First-principles data

Compound & Symmetry & Functional & Remark & Formation energy [eV/atom] \\
\hline
SnCaSb$_{2}$O$_{8}$ & Cmmm, no. 65 & PBEsol & - & -1.8 \\
La$_{2}$N & P6$_{3}$mc, no. 186 & OFR2 & doubtful: it includes the strain energy of another functional's geometry & -1.1 \\
Hf6CoS2 & P-62m & r2SCAN+rVV10 & - & -0.8 \\
Cu$_{8}$Mg & I4/mmm, no. 139 & r²SCAN & - & 0.0 \\